Computed values

Na5InO4 in C2/m; DD-r2SCANH+SOC; theoretical VBM–CBM gap 3.4 eV
MgGeAs2 in I-42d, at 1.5 GPa; Hartree-Fock; theoretical VBM–CBM gap 7.0 eV